compound, symmetry, case, functional, remark, result, lab value
Hf1 Mg6 S8, Fm-3m, "neutral vacant magnesium site, Mg-rich limit", DFT-r2SCAN, -, formation energy 5.33 eV, -
kesterite-type Cu2ZnSiTe4, -, -, "derived from HSE06, and from the study of doping limits (r²SCAN, against HSE06's band edges)", -, span between the two doping limits 0.52 eV, -
P3 Pt7 Sr2 Ti1, I-4m2, -, DFT-r2SCAN, -, density 12.26 g/cm³; energy above competing phases -2 meV/atom; cohesive energy 5.49 eV/atom; states at Fermi level 0.42 per eV per atom, -
chalcopyrite CuGaTe2, -, -, HSEsol, -, computed band gap 1.40 eV, band gap = 1.23 eV (chalcopyrite)
LuRh3C, Pm-3m, (100) surface, r²SCAN+rVV10, -, surface energy 2.24 J/m2, -
Mo11 Ni1 Si24, P1, -, DFT-r2SCAN, -, bulk modulus 210 GPa, -
Ba3 Mo1 O6 (21-34), R-3, -, r²SCAN+rVV10, -, semilocal electron affinity 1.61 eV; semilocal ionisation energy 4.38 eV, -
Cu1 Lu1 O2 (01-12), R-3m, -, DFT-r2SCAN, "on (01−12), next to Lu and O", barrier to splitting adsorbed H2 in r2SCAN 1.00 eV; barrier to splitting gaseous H2 in r2SCAN 0.857 eV; transition-state energy for splitting H2 in r2SCAN 0.86 eV, -
Pd3 Sb3 Sr2 (1 1 2), Immm, -, DFT-r2SCAN, -, surface energy 0.77 J/m2, -
Cd7 Sb32 Sn16 Zn8 Zr1, P-4, -, r²SCAN+rVV10, -, density 5.69 g/cm³; energy above competing phases 46 meV/atom; cohesive energy 2.76 eV/atom; states at Fermi level 0.03 per eV per atom, -
As1 Na1 Sr1 (10-11), P-62m, -, DFT-r2SCAN, -, surface energy 0.66 J/m2, -
S1 Sc1 Se2 (0 1 0), Cmcm, -, RPBE, -, adsorption energy of H by RPBE 1.48 eV, -
double perovskite Ca2InTaO6 (1 0 -1), -, -, DFT-r2SCAN, -, surface energy 1.35 J/m2, -
YMoB4, Pbam, (211) surface, "HSE06, as a correction to r²SCAN+rVV10", -, ionisation energy by HSE06 4.37 eV; electron affinity by HSE06 at the most stable face 3.84 eV, -
C4 Ta2 V3 (0 0 1), C2/m, -, DFT-r2SCAN, -, surface energy 2.26 J/m2, -
B3 Co10 Ge1, Fm-3m, dilute limit of Rh doping, DFT-r2SCAN, -, heat of solution of Rh -0.22 eV; heat of solution of Rh at saturation 0.69 eV; change of volume by one atom of Rh 5.4 Å³, -